Simulation summary

r²SCAN predicts that Nb7Mo [I4/mmm] has a rigidity modulus of 18.4 GPa, a Young's modulus of 53.4 GPa, a Poisson's coefficient ν of 0.45, a D_calc of 8.77 g/cm^3, a bulk modulus of 184 GPa and an AU of 10.
r²SCAN predicts that NaIrCdH6 [F-43m] has a rigidity modulus of 29.9 GPa, a Young's modulus of 77.0 GPa, a Poisson's coefficient ν of 0.29, a D_calc of 6.61 g/cm^3, a bulk modulus of 60.4 GPa and an AU of 0.00.
r²SCAN predicts that SmCdTl [P63/mmc] has a rigidity modulus of 36.8 GPa, a Young's modulus of 92.2 GPa, a Poisson's coefficient ν of 0.25, a D_calc of 9.94 g/cm^3, a bulk modulus of 59.8 GPa and an AU of 0.32.
r²SCAN predicts that ZrTiAg [P4/nmm] has a rigidity modulus of 41.6 GPa, a Young's modulus of 111 GPa, a Poisson's coefficient ν of 0.33, a D_calc of 7.13 g/cm^3, a bulk modulus of 110 GPa and an AU of 0.66.
r2SCAN+rVV10 gives C22H28MnN4O6 [P-1] a rigidity modulus of 7.8 GPa, a Young's modulus of 20.8 GPa, a Poisson's coefficient ν of 0.34, a D_calc of 1.57 g/cm^3, a bulk modulus of 16.0 GPa and an AU of 5.2.
r²SCAN predicts that MoPd12Sn3 [P4/mmm] has a rigidity modulus of 67.5 GPa, a Young's modulus of 180 GPa, a Poisson's coefficient ν of 0.33, a D_calc of 11.4 g/cm^3, a bulk modulus of 176 GPa and an AU of 0.21.
r²SCAN gives Sr2Fe3O3Se2 [Pbam] a rigidity modulus of 43.0 GPa, a Young's modulus of 110 GPa, a Poisson's coefficient ν of 0.28, a D_calc of 5.76 g/cm^3, a bulk modulus of 78.3 GPa and an AU of 0.87.
r²SCAN predicts that SrAg(SO4)2 [P-1] has a rigidity modulus of 24.6 GPa, a Young's modulus of 64.5 GPa, a Poisson's coefficient ν of 0.31, a D_calc of 4.24 g/cm^3, a bulk modulus of 52.3 GPa and an AU of 1.1.